Simulation summary

compound, system, functional, remark, result
gas-phase reaction RuCp(allyl)(CO) + NH3 → Ru(allyl)(NH2)(CO) + CpH, -, CCSD(T)//PBE0-D3(BJ), not checked against measurements, reaction enthalpy at 298 K 232.3 kJ/mol
gas-phase reaction HfCl4 + Si(NH2)(OSiH3)3 → Hf(NHSi(OSiH3)3)Cl3 + HCl, second reactant: a molecular model of an amino group on oxide; surface modeled: silicon oxynitride, PBE0-D3(BJ)//ωB97X-D3(BJ), "not checked against measurements; the pair has a much lower bound form, so the molecule may stay on the site instead; the new group bends back onto the metal, which a surface may not allow", reaction enthalpy at 298 K 27.6 kJ/mol
addition channel of the gas-phase MoO2F2 + H2 reaction leading to MoH(O)(OH)F2, -, CCSD(T)//ωB97X-D3(BJ), not checked against measurements, reaction enthalpy at 298 K 64.6 kJ/mol
gas-phase reaction Hf(CH3O)(MeCp)2(CH3) + SiH3OH → Hf(OSiH3)(CH3O)(MeCp)2 + CH4, "second reactant: a molecular model of a lone silanol, in its smallest model; surface modeled: silica", PBE0-D3(BJ)//ωB97X-D3(BJ), not checked against measurements, reaction enthalpy at 298 K -175.8 kJ/mol
the gas-phase reaction cyclo[CH2CH2CH2CHCH] → cyclo[CH2CHCH2CHCH] + H, -, r²SCAN+rVV10//PBE0-D3(BJ), not checked against measurements, reaction enthalpy at 298 K 377.1 kJ/mol
gas-phase oxidative addition Rh(C2H4)Cp + SiH2Cl2 → RhH(SiHCl2)(C2H4)Cp, -, PW6B95-D3(BJ)//ωB97X-D3(BJ), the same calculation in ωB97M-V missed its lab check on transition metals' reaction enthalpies, reaction enthalpy at 298 K -192.2 kJ/mol
the gas-phase oxidative addition CoCp(CO) + SiH2Cl2 → Co(SiH2Cl)CpCl(CO), -, r²SCAN-D4//ωB97X-D3(BJ), the same calculation in ωB97M-V missed its lab check on transition metals' reaction enthalpies, reaction enthalpy at 298 K -80.5 kJ/mol
gas-phase H2O activation by RhCl(PF3) through oxidative addition to yield RhH(OH)Cl(PF3), -, CCSD(T)//ωB97X-D3(BJ), "the same calculation in ωB97M-V missed its lab check on transition metals' reaction enthalpies; a species has a lower, rearranged form", reaction enthalpy at 298 K -43.9 kJ/mol
gas-phase reaction CH3CHCHCCH → CH2CCHCCH + H2, -, ωB97M-V//PBE0-D3(BJ), not checked against measurements, reaction enthalpy at 298 K 183.3 kJ/mol
gas-phase silyl group transfer between TaBr5 and SiHCl3 producing Ta(SiCl3)Br4 and HBr, -, PBE0-D3(BJ)//ωB97X-D3(BJ), not checked against measurements, reaction enthalpy at 298 K 106.2 kJ/mol
gas-phase ligand exchange Al(CH3CH(CH3)O)(CH3)2 + AlH3 → AlH(CH3)2 + AlH2(CH3CH(CH3)O), -, PW6B95-D3(BJ)//ωB97X-D3(BJ), not checked against measurements, reaction enthalpy at 298 K 2.4 kJ/mol
the gas-phase ligand exchange MoI4 + SiH2Cl2 → MoClI3 + SiH2ClI, -, PW6B95-D3(BJ)//ωB97X-D3(BJ), not checked against measurements, reaction enthalpy at 298 K 27.5 kJ/mol
the gas-phase reaction Mo(N(CH3)2)4 → Mo(N(CH3)2)3(CH3N) + CH3, -, PBE0-D3(BJ), not checked against measurements, reaction enthalpy at 298 K 178.4 kJ/mol; reaction entropy at 298 K and 1 bar 198 J/(mol K)
the gas-phase abstraction SiCl4 + H → SiCl3 + HCl, -, PW6B95-D3(BJ)//ωB97X-D3(BJ), -, reaction enthalpy at 298 K 21.3 kJ/mol
gas-phase reaction InEt2(hmds) + H2O → InEt(hmds)(OH) + C2H6, hmds: bis(trimethylsilyl)amido, ωB97M-V//PBE0-D3(BJ), not checked against measurements, reaction enthalpy at 298 K -59.6 kJ/mol; Gibbs energy of reaction at 298 K and 1 bar -61 kJ/mol; Gibbs energy of reaction at 500 K and 1 bar -63 kJ/mol; Gibbs energy of reaction at 700 K and 1 bar -65 kJ/mol
gas-phase reaction SeH(iBu) → SeH2 + Me2C=CH2, -, CCSD(T)//PBE0-D3(BJ), not checked against measurements, reaction enthalpy at 298 K 67.0 kJ/mol
gas-phase reaction Ni(CH2CHCH2)2 + HCOOH → Ni(CH2CHCH2)(HCOO) + CH3CHCH2, -, r²SCAN-D4//ωB97X-D3(BJ), the same calculation in ωB97M-V missed its lab check on transition metals' reaction enthalpies, reaction enthalpy at 298 K -27.6 kJ/mol
gas-phase reaction SiF4 → SiF3 + F, -, r²SCAN-D4//PBE0-D3(BJ), -, reaction enthalpy at 298 K 664.1 kJ/mol
gas-phase reaction GaMe2(OiPr) → GaHMe2 + Me2CO, -, CCSD(T)//PBE0-D3(BJ), not checked against measurements, reaction enthalpy at 298 K 125.7 kJ/mol
gas-phase reaction SiF2(CH3)2 → C2H6 + SiF2, -, rev-vdW-DF2//PBE0-D3(BJ), not checked against measurements, reaction enthalpy at 298 K 188.1 kJ/mol
gas-phase reaction CoCp(CO)2 + Si(NH2)4 → Co(NH2)(CO)2 + Si(NH2)3(cyclo[CHCHCHCHCH]), second reactant: a molecular model of an amino group; surface modeled: silicon nitride, PW6B95-D3(BJ)//ωB97X-D3(BJ), not checked against measurements; a ground state's spin is unsure, reaction enthalpy at 298 K 222.8 kJ/mol
gas-phase reaction Ga(NMe2)3 + NH3 → Ga(NH2)(NMe2)2 + HNMe2, -, ωB97M-V//PBE0-D3(BJ), not checked against measurements, reaction enthalpy at 298 K -0.9 kJ/mol; Gibbs energy of reaction at 298 K and 1 bar -12 kJ/mol; Gibbs energy of reaction at 500 K and 1 bar -21 kJ/mol; Gibbs energy of reaction at 700 K and 1 bar -30 kJ/mol
gas-phase reaction GaH2(OEt) → GaH3 + MeCHO, -, ωB97M(2)//PBE0-D3(BJ), not checked against measurements, reaction enthalpy at 298 K 128.8 kJ/mol
ligand redistribution GeCl4(g) + Si2H6(g) → GeHCl3(g) + SiH3SiH2Cl(g), -, r²SCAN-D4//ωB97X-D3(BJ), not checked against measurements, reaction enthalpy at 298 K -25.1 kJ/mol
gas-phase reaction SiMeCl3 + NH3 → SiMeCl2(NH2) + HCl, -, ωB97M-V//PBE0-D3(BJ), -, reaction enthalpy at 298 K 25.9 kJ/mol; Gibbs energy of reaction at 298 K and 1 bar 22 kJ/mol; Gibbs energy of reaction at 500 K and 1 bar 19 kJ/mol; Gibbs energy of reaction at 700 K and 1 bar 15 kJ/mol
gas-phase reaction CO2 → CO + O, -, optB88-vdW//PBE0-D3(BJ), not checked against measurements, reaction enthalpy at 298 K 577.4 kJ/mol
gas-phase protolysis Rh(C2H4)2Cp + N2H4 → Rh(NH2NH)(C2H4)2 + CpH, -, r²SCAN-D4//ωB97X-D3(BJ), the same calculation in ωB97M-V missed its lab check on transition metals' reaction enthalpies, reaction enthalpy at 298 K 110.4 kJ/mol
gas-phase reaction Al(CH3)ClF → AlClF + CH3, -, r²SCAN-D4//PBE0-D3(BJ), not checked against measurements, reaction enthalpy at 298 K 326.8 kJ/mol
gas-phase reaction In(OiPr)3 + H2S → In(OiPr)2(SH) + iPrOH, -, r²SCAN-D4//PBE0-D3(BJ), not checked against measurements, reaction enthalpy at 298 K -51.3 kJ/mol
the gas-phase reaction SbH2(NMe2) → SbH + HNMe2, -, ωB97M(2)//PBE0-D3(BJ), not checked against measurements, reaction enthalpy at 298 K 78.6 kJ/mol
gas-phase reaction Zr(nPr)4 → ZrH(nPr)3 + propene, -, CCSD(T)//PBE0-D3(BJ), not checked against measurements, reaction enthalpy at 298 K 111.2 kJ/mol
the gas-phase ligand exchange WH2Cp2 + SiH2Cl2 → WHCp2Cl + SiH3Cl, -, r²SCAN-D4//ωB97X-D3(BJ), not checked against measurements, reaction enthalpy at 298 K 28.9 kJ/mol